The (11-20) surface of BaCaAs2 (P-6m2) (11.8 Å film) was studied in HISS+SOC, where its calculated minimum direct band gap equals 0.683 eV. A Bi-for-Hg substitution (BiHg) in orthorhombic ordered Mg0.75Hg0.25Se (Pmn21) (on 1 of 4 sublattice sites) was studied in vdW-DF-cx (remark: doubtful: it includes the strain energy of another functional's geometry), where its substitution energy E_sub equals 1.39 eV. Within PET-OMat-S (machine-learned potential), trigonal LaAuAsH (P3m1) is found to have a G_VRH of 37.95 GPa, a modulus of elasticity (Hill average) of 97.59 GPa, an elastic stiffness constant C11 of 156.4 GPa, an elastic stiffness constant C12 of 62.65 GPa, an elastic stiffness constant C13 of 48.33 GPa and an elastic stiffness constant C33 of 86.80 GPa. Ir substituting for Pt in PtPd6Au (P4/mmm) (1 in 4) was studied in DFT-r2SCAN, where its substitution energy E_sub equals 0.58 eV. Within DFT-r2SCAN, a (11-20)-oriented surface of rhombohedral FrKCl2 (R-3m) (film thickness 11.7 Å) is found to have a γ_surf of 0.22 J/m2. Within DFT-r2SCAN, a (11-20)-oriented surface of trigonal SrRh2O6 (P-31m) (film thickness 10.4 Å) is found to have an E_vac − E_VBM of 5.82 eV. Within DFT-HSE06, the (100) surface of UPb2 (Cmmm) (6.7 Å film) is found to have an E_vac − E_F of 3.77 eV. Within MS-PBEl, orthorhombic Nb4VRu3 (Cmmm) (remark: doubtful: it includes the strain energy of another functional's geometry) is found to have an excess enthalpy over a mechanical mixture of Cmmm V5Ru3 and Cmmm Nb5Ru3 of 8.140 meV/atom.